HSE06 predicts that Co migration by the interstitial mechanism in HfSiO4 [I41/amd] (zircon-type, charge +1, unpaired electrons: 2) (remark: By the program's test, r2SCAN's top is a crossing of two electronic states, and not a smooth saddle) has a migration barrier (along [0 0 1]) of 0.60 eV.
HSE06 predicts that P hopping between interstitial positions in 3C-carborundum (q=+1, unpaired electrons: 2) (remark: If the spin changes on the way, to 0 unpaired electrons, the barrier in HSE06 could be as low as 2.20 eV; this method missed its lab check) has a migration barrier (in all three dimensions) of 2.33 eV.
r2SCAN with HSE06 band edges gives Sb on the Al site in Al7BN8 [Cm] (crystallographic site 4b, atomic coordinates (0.34, 0.24, 0.17)) an emission width at 300 K (hole capture at charge +1) of 0.72 eV.
r²SCAN predicts that the (001) facet of MgGaF5 [C222_1] (terminated by half a layer of F, with F beneath) has a surface energy of 0.81 J/m².
r2SCAN with HSE06 band edges predicts that N on O's site in GaVO4 [C2/m] (site 4i at 0.14 0 1.0) has a zero phonon line (electron capture at charge 0) of 2.10 eV, a relaxation energy (electron capture at charge 0) of 1.04 eV, a mean phonon energy (electron capture at charge 0) of 78 meV, a lower bound on the Huang Rhys factor (electron capture at charge 0) of 13.4, a classical barrier to nonradiative capture (electron capture at charge 0) of 0.27 eV and an emission peak if radiative (electron capture at charge 0) of 1.06 eV.
r2SCAN with HSE06 band edges gives a S vacancy in Zn2OS [I-42d] (remark: further charges may be stable) a transition level above valence band (+2/0) of 1.87 eV and a transition level below conduction band (+2/0) of 0.68 eV.
r2SCAN with HSE06 band edges predicts that Ca on Cs's site in CsOH·2H2O [Pca21] (site 4a at 0.15 0.4 0.39) (remark: further charges may be stable) has a zero phonon line (hole capture at charge 0) of 4.92 eV, a relaxation energy (hole capture at charge 0) of 4.20 eV, a mean phonon energy (hole capture at charge 0) of 136 meV and a classical barrier to nonradiative capture (hole capture at charge 0) of 0.03 eV.
HSE06 predicts that a complex of In on the Zn site and Al on the Zn site in zinc(II) selenide has a metastable transition level above valence band (+2/+1) of 2.23 eV, a metastable transition level below conduction band (+2/+1) of 0.19 eV, a metastable transition level above valence band (+1/0) of 2.15 eV and a metastable transition level below conduction band (+1/0) of 0.27 eV.